Computed values

GaAlO3(11-20) (space group R-3), t_film = 9.8 Å; PW91; ionisation energy: 7.17 eV
Ga3Se2S, sheet; SCAN; ionisation energy: 6.21 eV
Mo3S4Te2, neutral missing sulfur atom (v(S)) (site 3 of 4) in a sheet, simulation box of 27 atoms; LDA (remark: doubtful); ionisation energy: 4.57 eV
cubic aluminium nitride(110) (space group F-43m), t_film = 10.8 Å; PBE; ionisation energy: 5.51 eV; vs measured: AlN (P63mc): ionisation energy 9.5 eV (air-exposed epitaxial film, unchanged after sputter and anneal, synchrotron ARUPS)
InGa2SbAs2(11-20) (space group P3m1), t_film = 8.6 Å; HSE06; ionisation energy: 5.18 eV
SnGeSi(11-20) (space group P3m1), 4.2 Å slab, dangling bonds saturated with H; r2SCAN; ionisation energy: 5.09 eV
K2HgO2(100) (space group I4/mmm), t_film = 3.9 Å; revPBE+D3(BJ); ionisation energy: 2.57 eV
InGa2As3 (space group P3m1), (11-20) surface, 4.2 Å film; WC; ionisation energy: 5.18 eV
thortveitite-type cadmium diarsenate(110) (space group C2/m), t_film = 16.4 Å; PBE; ionisation energy: 7.05 eV
zirconium nitride fluoride (ZrNF) (space group F-43m), (110)-oriented surface, t_film = 5.5 Å; HSE06; ionisation energy: 5.53 eV
diamond-cubic germanium(110), 10.2 Å slab, dangling bonds saturated with H; AM05; ionisation energy: 4.26 eV
hafnium zirconate (HfZrO4) (space group P21/m), (010)-oriented surface, t_film = 5.4 Å; PBE; ionisation energy: 4.96 eV